Computed values

Q: What does HSEsol give for Sn2Te3 [Pnma]?
A: The theoretical band gap Eg is 0.00 eV.

Q: What does anisotropic Eliashberg theory in r2SCAN give for Sc3Ge2S [Immm, no. 71]?
A: The anisotropic Eliashberg Tc with the r2SCAN functional (incl. SOC correction, if any) is 0.0 K.